Computed values

- LaCrF$_7$ in No. 14: r²SCAN+U electron effective mass 25.00 m₀